orthorhombic intermetallic Au₃Ag₃Sn₂ [#38], neutral Au-site vacancy (VAu) (site 1 of 2), 32-atom cell by PBE+D3 -> DOS near EF (about ±0.4 eV) 0.302 states/eV per atom
monoclinic scandium aluminum nitride (Sc₅AlN₆) [#10], neutral Sc-site vacancy (VSc) (site 2 of 3), 24-atom cell by PBEsol (remark: doubtful: the moment doesn't fit the electron count, so bands are partly filled on this k-mesh) -> total magnetic moment per cell 0.585 μ_B, maximum local spin moment 0.157 μ_B
monoclinic La₂O₆S [#15], (001)-oriented surface, 7.9 Å film by PBEsol -> electron affinity 1.0 eV
orthorhombic cobalt platinum silicide (CoPtSi₂) [#31], (100)-oriented surface, 10.3 Å film by PW91 -> E_vac − EF 4.7 eV
orthorhombic tantalum niobium phosphide (TaNbP₂) [#25], S at the P position (SP) (next to 2 Nb and 4 Ta), 6.25% S by PBEsol (remark: doubtful: the average over energy may be far from the value at the Fermi level itself, and can even change the other way) -> DOS near EF (about ±0.4 eV) 0.200 states/eV per atom
monoclinic indium gallium arsenide (In₂Ga₃As₅) [#5], (100)-oriented surface, 9.2 Å film by PBEsol -> ionization potential (IP) 4.7 eV
monoclinic CdS₄Se₂Zn₅ [#8] by PBEsol -> CBM effective mass 0.13 m_e
4H-CSi, (101̄0)-oriented surface, 8.0 Å film, hydrogen-capped by PBEsol+D3 -> electron affinity 2.4 eV
orthorhombic magnesium zinc fluoride (MgZnF₄) [#65], Ga at the Zn position (GaZn), 1 in 4 by PBE (remark: doubtful: the moment doesn't fit the electron count, so bands are partly filled on this k-mesh) -> total magnetic moment per cell 0.652 μ_B, maximum local spin moment 0.315 μ_B
β-Ge₃N₄ [#176], S at the N position (SN) (site 1 of 2), 1 in 16 by PBE+D3 -> theoretical widest DOS gap near the Fermi level EF 1.407 eV, theoretical energy separation between the highest filled and lowest empty states 0.000 eV
CaHfO2F2 [R3m], (11-20) surface, 7.3 Å film by PBE -> ionization potential (IP) 6.0 eV
Bi2OSe2, sheet by PBE -> electron affinity 4.3 eV
sylvite (ClK), neutral K self-interstitial (Kᵢ), 32-atom cell by PBE -> largest displacement of a host atom 0.537 angstrom
trigonal SSeV [#156], two-dimensional crystal, 2 layers by PBEsol (remark: doubtful) -> E_vac − EF 5.0 eV
tetragonal intermetallic La₂MnCoSn₂ [#115] by PBE -> volume 25 Å³/atom
tetragonal magnesium cadmium zinc oxide (Mg₂CdZnO₄) [#99], (110)-oriented surface, 8.8 Å film by MACE-MPA-0 (machine-learned potential) -> surface formation energy 0.5 J/m²
β-MoNi₄, (110)-oriented surface, 12.2 Å film by LDA -> E_vac − EF 4.6 eV
orthorhombic molybdenum rhenium sulfide (MoReS₄) [#59], two-dimensional crystal, 2 layers by PBE+D3(BJ) -> cleavage energy 0.6 J/m²
TiNbH4 [R-3m], neutral Ti vacancy, 24-atom cell, from the pure elements by r2SCAN (remark: doubtful: it includes the strain energy of another functional's geometry) -> E_form 2.1 eV
rhombohedral scandium vanadium carbide (ScVC₂) [#166], (112̄0)-oriented surface, 4.6 Å film by WC -> E_vac − EF 3.7 eV
orthorhombic calcium gallium aluminum antimonide (Ca₃GaAl₂Sb) [#44], (100)-oriented surface, 6.5 Å film by r2SCAN+D3(BJ)-ATM -> DOS near EF (about ±0.2 eV) 0.363 states/eV per atom
B2 DyMg by PBE -> magnetization M 2.8 μB per atom
trigonal As₂MgSi [#156], (112̄0)-oriented surface, 6.0 Å film by PBEsol -> DOS near EF (about ±0.2 eV) 0.864 states/eV per atom
trigonal Cd₂HgSeTe₂ [#156] by PET-OMAD-S (machine-learned potential) -> formation energy from the elements -0.3 eV per atom
cubic nickel aluminum oxide (NiAl₂O₄) [#227], Fe at the Ni position (FeNi), 1 in 4 by HSE06 -> total magnetic moment per cell 10 μ_B, maximum local spin moment 3.251 μ_B
CoAgCu2 [P-6m2] by MACE-MPA-0 (machine-learned potential) -> bulk elastic modulus 117 GPa
WSSe [P3m1], sheet, 1 layer by r2SCAN+D3(BJ) -> formation energy from the elements -0.7 eV per atom
orthorhombic tungsten molybdenum selenide (WMoSe₄) [#51], two-dimensional crystal, 1 layer by rVV10 -> electron affinity 3.9 eV
2H-AlN, (101̄0)-oriented surface, 13.5 Å film by PBE0@PBE -> ionization potential (IP) 7.0 eV; vs measured: AlN (P63mc): ionisation energy 9.5 eV (air-exposed epitaxial film, unchanged after sputter and anneal, synchrotron ARUPS)
cubic Li₈OS₃ [#221], P at the O position (PO), 1 in 4 by MACE-MPA-0+D3(BJ) (machine-learned potential) -> substitutional energy 3.8 eV
cubic Ge₄STe₃ [#221] by PBEsol -> Debye characteristic temperature from elastic data 312.6 K
rhombohedral lanthanum silver oxide (LaAgO₂) [#166], (112̄0)-oriented surface, 7.6 Å film by PBEsol -> surface formation energy 0.7 J/m²